Calculated properties

Formula; System; Functional; Remark; Result
a-InGaZnO4 (cooling rate 3 K/ps); "O atom (bonded to 3 Ga; 2.48 Å from the defect) at interstitial H (charge -1; as H on metal; nearest metals Zn at 1.6 Å, Ga at 2.0 Å, Zn at 2.2 Å, Zn at 2.8 Å and Ga at 2.9 Å)"; r2SCAN; "such values missed their lab check; a learned potential made the glass; usually not the lowest form at this charge"; "C_Q (e²qQ/h) of ¹⁷O 6.27 MHz; η_Q 0.52"
OH-terminated SiO2(101) (α-cristobalite, single silanols, 4.9 OH nm⁻²); "etch step (*CH2)(*O)2SiF + HF(g) + H2O(g) → (*CH2)(*O)SiF2 + *OH + H2O(g) (HF breaking the Si-O back bond, with H2O as the proton's relay; CH2 in place of one of the site's O neighbours), cell area 1.63 nm²"; r2SCAN+rVV10; charges from the smooth valence density; "q_Bader(reacting Si) at the TS 3.16 e; q_Bader(reacting F) at the TS -0.85 e"